Computed values

## LaPd$_2$Ga in R$\bar{3}$m, rhombohedral
r2SCAN results
ΔE$_f$: -0.86 eV per atom

## Sr$_2$Au$_2$AsP in P$\bar{6}$m2, hexagonal
r2SCAN results
ΔE$_f$: -1.05 eV per atom